Computed values

H in an interstitial position in amorphous In-Ga-Sn-Zn oxide (In:Ga:Sn:Zn = 2:1:1:2) (average for O sites with 1 In, 1 Sn and 2 Zn nearest neighbors) was studied in DFT-r2SCAN (remark: a learned potential made the glass; not checked against measurements), where its energy relative to the average O site (charge +1) equals 0.04 eV.
Within DFT-r2SCAN, H at an interstitial site in amorphous In-Ga-Mg oxide (In:Ga:Mg = 1:1:1 at. ratio) (site average, O bonded to 1×In + 2×Ga) (remark: a learned potential made the glass; not checked against measurements) is found to have an energy relative to the average O site (charge +1) of 0.11 eV.